DFT results

When a Li–Si defect pair (Li_{Al}–Si_{Al}) in wurtzite aluminum nitride (space group P63mc) (charge 0, spin 1/2, about C1 symmetry, nucleus: Al with 4 N at 1.86 to 1.92 Å, 1.88 Å from the atom with the most spin) is calculated with PBEsol on HSE06 geometries, the ²⁷Al C_Q is -4.63 MHz and the Voronoi spin population of the atom is 0.001 electrons.
We ran PBEsol on HSE06 geometries on Hf on Al's site next to a vacancy of Al in θ-Al2O3 (space group C2/m) (charge -1, spin 1/2, on the Al site with 4 O at a mean 1.77 Å and the Al site with 6 O at a mean 1.93 Å, about Cs symmetry, nucleus: Al with 4 O at 1.75 to 1.79 Å, 4.33 Å from the atom with the most spin, mean of 2 alike) and found that its ²⁷Al C_Q is 5.45 MHz and its Voronoi spin population of the atom is 0.001 electrons.